Calculated properties

At the r2SCAN level, Hf3ZrO [C2/m] shows a shear modulus of 77 GPa and an elastic modulus (E) of 195 GPa. According to phonons alone in r2SCAN, at 300 K, NbAl<sub>2</sub> [Pnma, No. 62] has a r2SCAN electron mean free path at 300 K, including any spin-orbit correction of 7.7 nm and a phonon contribution to the electrical resistivity at 300 K of 26.74 μΩ·cm. According to r2SCAN's bands fitted to HSE06's (with spin-orbit coupling), MgBeSi<sub>2</sub>P<sub>4</sub> [I-4, No. 82] has an energy gap E<sub>g</sub> of the band structure used, at the HSE06+SOC level of 1.94 eV. At the r2SCAN level, half-Heusler LaPdBi shows a magnetization M of 0.00 μB per atom. At the r2SCAN+rVV10 level, Ga<sub>2</sub>SnTe(102) [I-42d, No. 122] shows an E<sub>surf</sub> of 0.65 J m-2. According to r2SCAN, Li<sub>6</sub>BaPt<sub>6</sub> [Immm, No. 71] has a bulk modulus K of 90 GPa. According to r2SCAN, Sr<sub>2</sub>AgAl<sub>3</sub> [Cm, No. 8] has a bulk modulus K of 46 GPa. At the Boltzmann equation in r2SCAN+U level, CuFeGaO<sub>4</sub> [Imma, No. 74] (remark: without scattering by spins) shows a lattice thermal conductivity anisotropy κ<sub>max</sub>/κ<sub>min</sub> at 300 K (r2SCAN+U, BTE) of 1.36, a minimum over directions of the lattice thermal conductivity κ<sub>l</sub> at 300 K from Boltzmann transport using r2SCAN with a Hubbard U correction of 5.46 W/mK and an average lattice thermal conductivity at 300 K (r2SCAN+U) of 6.27 W/mK. At the PBEsol, for the best-conducting or the mean polarisation level, CaMg<sub>4</sub>Ir [Pmma, No. 51] (wavelength: 633, thickness: 10) shows an energy of the lowest-lying plasmon mode for the most conducting or the mean polarization of 9.83 eV. According to r2SCAN, Sr2ScTaO6 [P21/c] has an atomic volume of 13.1 Å3/atom. At the r2SCAN level, CaTi<sub>2</sub>O<sub>5</sub> [Cmcm, No. 63] shows a shear modulus of 67 GPa and an elastic modulus (E) of 178 GPa. According to r2SCAN+rVV10, BiRhTe [P2<sub>1</sub>3, No. 198] has a magnetization M of 0.00 μB per atom.